DFT results

formula  symmetry  case  method  result
ordered In0.5Al0.5BO3  R-3  temperature: 300 K  r2SCAN  lattice contribution to the thermal conductivity 19 W/mK; lattice thermal conductivity without isotope scattering 19 W/mK; phonon thermal conductivity κph in grains of size 100 nm 11 W/mK; lattice thermal diffusivity (D_lat) 7.0 mm²/s; ρc_v 2.70 MJ/(m³ K); anharmonic phonon line width in % of frequency (heat-capacity-weighted average) 0.80
ζ-V2O5  C2/m  at 600 K  r2SCAN  lattice contribution to the thermal conductivity 2.7 W/mK; lattice thermal conductivity without isotope scattering 2.7 W/mK; phonon thermal conductivity κph in grains of size 100 nm 2.3 W/mK; lattice thermal diffusivity (D_lat) 0.92 mm²/s; ρc_v 2.98 MJ/(m³ K); anharmonic phonon line width in % of frequency (heat-capacity-weighted average) 6.2
GaCaSrGeN  P2_1/m  temperature: 300 K  r2SCAN  lattice contribution to the thermal conductivity 3.7 W/mK; lattice thermal conductivity without isotope scattering 3.8 W/mK; phonon thermal conductivity κph in grains of size 100 nm 2.6 W/mK; lattice thermal diffusivity (D_lat) 2.2 mm²/s; ρc_v 1.72 MJ/(m³ K); anharmonic phonon line width in % of frequency (heat-capacity-weighted average) 2.0
silicon diselenide  I-42d  temperature: 600 K  r2SCAN+rVV10  lattice contribution to the thermal conductivity 3.2 W/mK; lattice thermal conductivity without isotope scattering 3.3 W/mK; phonon thermal conductivity κph in grains of size 100 nm 2.5 W/mK; lattice thermal diffusivity (D_lat) 2.1 mm²/s; ρc_v 1.57 MJ/(m³ K); anharmonic phonon line width in % of frequency (heat-capacity-weighted average) 1.6
maricite sodium iron phosphate  -  temperature: 300 K  r2SCAN+U  lattice contribution to the thermal conductivity parallel to a 2.5 W/mK; κ_lat (b axis) 4.4 W/mK; LTC along the c-axis 3.5 W/mK
HfGd2O5  Cmcm  temperature: 300 K  r2SCAN  lattice contribution to the thermal conductivity parallel to a 9.8 W/mK; κ_lat (b axis) 6.6 W/mK; LTC along the c-axis 11 W/mK
NbS2Br2  P-1  at 600 K  r2SCAN+rVV10  lattice contribution to the thermal conductivity 2.4 W/mK; lattice thermal conductivity without isotope scattering 2.4 W/mK; phonon thermal conductivity κph in grains of size 100 nm 1.9 W/mK; lattice thermal diffusivity (D_lat) 1.5 mm²/s; ρc_v 1.64 MJ/(m³ K); anharmonic phonon line width in % of frequency (heat-capacity-weighted average) 3.2
Ca2BO3Cl  P2_1/c  temperature: 600 K  r2SCAN  lattice contribution to the thermal conductivity parallel to a 2.1 W/mK; κ_lat (b axis) 2.2 W/mK; LTC along the c-axis 1.8 W/mK
CrAlLa3S7  P2_1  temperature: 300 K  r2SCAN  lattice contribution to the thermal conductivity parallel to a 0.86 W/mK; κ_lat (b axis) 1.1 W/mK; LTC along the c-axis 0.98 W/mK
HoTeO3Cl  Pnma  temperature: 600 K  r2SCAN  lattice contribution to the thermal conductivity parallel to a 0.52 W/mK; κ_lat (b axis) 1.5 W/mK; LTC along the c-axis 0.95 W/mK
TiGe2O6  C2/c  temperature: 300 K  r2SCAN  lattice contribution to the thermal conductivity parallel to a 2.6 W/mK; κ_lat (b axis) 2.7 W/mK; LTC along the c-axis 4.8 W/mK
carlfriesite (CaTe3O8)  -  temperature: 300 K  r2SCAN  lattice contribution to the thermal conductivity parallel to a 3.8 W/mK; κ_lat (b axis) 2.7 W/mK; LTC along the c-axis 5.4 W/mK